- CaFeO$_{4}$ (calcium ferrate(VI)) in P2/c: Boltzmann equation in r²SCAN proportion of κ$_{L}$ due to wave-like phonon tunnelling at 300 K (Boltzmann equation, r2SCAN) 9.00 %, average phonon broadening relative to mode frequency at 300 K from the BTE with the r2SCAN functional 2.59 %